Calculated properties

GeSi3C (space group C2/m, #12)
functional: DFT (PBE)
remark: doubtful
density of states N(E) averaged over approximately E_F ± 0.2 eV: 0.079 states/eV per atom

delta2-MoN, uniaxially strained by -1.5% along [0001]
functional: DFT-LDA
density of states N(E) averaged over approximately E_F ± 0.2 eV: 0.445 states/eV per atom
Fermi velocity averaged over the Fermi surface: 7.256 10⁵ m/s
strain energy: 5.010 meV per atom
uniaxial normal stress (compression negative): -10.89 GPa

In2Ga2SbBi3 (space group Pm, #6), under biaxial strain of -2.4% in the (001) plane
functional: WC
remark: doubtful
density of states N(E) averaged over approximately E_F ± 0.2 eV: 0.335 states/eV per atom

Ga5Pb3 (space group C222, #21)
functional: DFT-LDA
density of states N(E) averaged over approximately E_F ± 0.2 eV: 0.421 states/eV per atom

LiZnB2 (space group P-6m2), at 6 GPa
functional: revTPSS
density of states N(E) averaged over approximately E_F ± 0.2 eV: 0.143 states/eV per atom

ScBN2 (space group Pmmn, #59)
functional: DFT-LDA
density of states N(E) averaged over approximately E_F ± 0.2 eV: 0.162 states/eV per atom

ordered PbGe0.75Sn0.25 (space group Pmm2, #25)
functional: LAK
density of states N(E) averaged over approximately E_F ± 0.2 eV: 0.213 states/eV per atom

γ-ZrH, under an applied pressure of 12 GPa
functional: DFT (PBEsol)
density of states N(E) averaged over approximately E_F ± 0.2 eV: 0.497 states/eV per atom
Fermi velocity averaged over the Fermi surface: 3.988 10⁵ m/s